Computed values

We ran r2SCAN+rVV10 on the reaction CH3* + H* → CH4(g) (recombinative desorption) at the two atoms of one dimer (Ge-CH3 and Ge-H) on Si(001)-(2×1) with no spectator adsorbates around the reaction site (2.36 nm² surface cell) (remark: this method missed its lab check on barriers; a higher saddle may lie on the way; other bonds change too; the surface rearranged as it relaxed) and found that its reaction barrier is 2.23 eV and its reverse activation barrier measured from the adsorbed final state is 1.44 eV.
We ran RPBE//r2SCAN+rVV10 on the reaction O-BCl2* + H2O + H2O → O-BCl(OH)* + HCl + H2O (co-reactant's ligand exchange; following O-H* + BCl3 → O-BCl2* + HCl; the grafted B is bonded to one O of the surface) on SiO$_{2}$(101) surface (α-cristobalite) bearing 4.9 OH/nm² as single silanols (1.63 nm² surface cell) (remark: r2SCAN+rVV10 missed its lab check on barriers) and found that its surface reaction barrier from the adsorbed reactant, E$_{act}$ is 0.20 eV, its transition state energy with respect to the isolated reactants is -0.57 eV, its reverse activation barrier measured from the adsorbed final state is 0.30 eV and its max(E$_{j}$ − E$_{i}$) over all states i and later states j of the reaction path, including the desorbed state is 0.37 eV.
When the reaction SiH2CH3* + H* → SiH2* + CH4(g) (elimination from an adsorbed fragment; the group's CH3 leaves with the other site's H) at the two atoms of one dimer (Si-SiH2CH3 and Si-H) on hydrogen-passivated (2×1) reconstruction of the silicon (001) surface, outside the reaction site (2.36 nm² surface cell) is calculated with rev-vdW-DF2//r2SCAN+rVV10 (remark: not checked against measurements; may be too high, as the path was followed without spin), the reaction barrier is 2.70 eV.
When the ligand transfer F* + HCl → Cl* + HF, which hands Cl to a top Al atom (originally bonded to 3 O and 3 F) on surface-fluorinated α-Al$_{2}$O$_{3}$(0001), 15.3 F nm⁻² (1.37 nm² surface cell) is calculated with ωB97M-V//r2SCAN+rVV10 (remark: r2SCAN+rVV10 missed its lab check on barriers; a lower path may exist), the forward activation barrier starting from the adsorbed reactant is 3.36 eV, the TS energy relative to separated reactants is 3.22 eV, the reverse reaction barrier with the products still adsorbed is 2.28 eV and the largest cumulative energy rise from any state to a later one on the reaction and desorption pathway is 3.36 eV.
We ran RPBE//r2SCAN+rVV10 on the ligand transfer O* + PCl3 → O-PCl2* + Cl*, which hands Cl to a top Hf atom (originally bonded to 6 O) on bare m-HfO$_{2}$(-111) surface (1.31 nm² surface cell) (remark: not checked against measurements; the ligand ends on another atom) and found that its forward activation barrier starting from the adsorbed reactant is 0.07 eV, its TS energy relative to separated reactants is 0.40 eV, its E$_{b}$,rev is 1.51 eV and its overall activation energy, taken as the largest climb from any state to a later one is 0.40 eV.
When the etch step (*N)2SiF2 + HF(g) + H2O(g) → (*N)SiF3 + *NH + H2O(g) (HF breaking the Si-N back bond, with H2O as the proton's relay; once the site has reacted with 1 HF) on amorphous Si3N4 with 4.3 F and 4.3 NH per nm² (at the Si that starts bonded to F at 1.58, F at 1.58, N at 1.72 and N at 1.74 Å, whose 1.72 Å bond breaks, 1.16 nm² cell) is calculated with r2SCAN+rVV10 (remark: this method missed its lab check on barriers; its edge-sharing tetrahedra may be unusually reactive; one patch of a glass that a learned potential made; one site of one small amorphous model; the saddle covers only part of the step; the surface is metastable, as it has a lower form), the E(TS) − E(adsorbed reactants) is 1.15 eV, the barrier height relative to the separated reactants is -0.06 eV and the E(TS) − E(adsorbed products) is 1.54 eV.
We ran optB88-vdW//r2SCAN+rVV10 on the reaction [C6H6N]* + MoOCl4 → Cl* + [C6H6N]MoOCl3 at a full inhibitor layer of aniline (bound by aniline → C6H6N* + ½ H2; 4.5 per nm²) on clean TiN(100) (1.78 nm² supercell) (remark: not checked against measurements; an unconfirmed saddle; its electronic state is in doubt; other bonds change too; the adsorbed precursor is ionized, so this holds only at about one per cell) and found that its E$_{TS}$ − E$_{IS}$, with the adsorbed state as initial state (IS) is 0.98 eV.
When the reaction Si-O + NH3 → Si-NH2 + H-O of one molecule with one Si-O bond in amorphous SiOC (9 at.% C, no H, modeled as Si$_{42}$C$_{10}$O$_{64}$) (single reaction site picked for a low TS: breaking bond 1.67 Å, first shell of attacked Si 4 O, first shell of leaving O 2 Si, angle at leaving atom 158°) is calculated with r2SCAN+rVV10 (remark: barely checked against measurements; the glass is a bond-switching model; other bonds change too; probably about 0.2 eV too low, to judge by coupled cluster on molecules; includes the molecule's move from another atom, where it may react more easily), the activation barrier ΔE‡ referenced to the molecule's most stable precursor state at the bond is 0.74 eV.
We ran rev-vdW-DF2//r2SCAN+rVV10 on the reaction Co(C5H5)(CO)* → Co(C5H5)* + CO* (further dissociation; following CoCp(CO)2 → Co(C5H5)(CO)* + CO*; the grafted Co is bonded to three Ru of the surface) on bare Ru(0001) surface (1.01 nm² surface cell) (remark: not checked against measurements; a structure isn't fully relaxed; its electronic state is in doubt) and found that its reaction barrier is 0.39 eV and its energy barrier of the reverse step is 0.17 eV.
When the reaction PH3(g) → PH2* + H* (dissociative adsorption; PH2 goes to the Si atom and H to the C atom) at two bonded surface atoms (bare Si and bare C) on otherwise H-covered 4H-SiC(11-20) (1.07 nm² cell) is calculated with rev-vdW-DF2//r2SCAN+rVV10 (remark: r2SCAN+rVV10 missed its lab check on barriers), the surface reaction barrier from the adsorbed reactant, E$_{act}$ is 0.54 eV, the transition state energy with respect to the isolated reactants is -0.25 eV and the energy barrier of the reverse step is 2.62 eV.
We ran r2SCAN+rVV10 on the etch step *TiF2 + *O + HF(g) + HF(g) → *TiF2-F + *O-H + HF(g) (HF splitting its H-F bond over TiF2 and O, with a second HF as the proton's relay) on fluorinated anatase TiO2(101), with 5.2 terminal F and 5.2 bridging F per nm² (1.16 nm² cell) (remark: not checked against measurements) and found that its E(TS) − E(adsorbed reactants) is 1.17 eV, its barrier height relative to the separated reactants is 0.44 eV and its E(TS) − E(adsorbed products) is 0.44 eV.
When the reaction H* + H* → H2(g) (recombinative desorption) at two neighbouring top atoms (Ga-H and Ga-H) on H-covered GaN(0001), strained by +3.0% in its plane (θ(H) = 3/4, in-plane cell area 1.11 nm²) is calculated with r2SCAN+rVV10 (remark: this method missed its lab check on barriers), the reaction barrier is 2.46 eV and the reverse activation barrier measured from the adsorbed final state is 0.33 eV.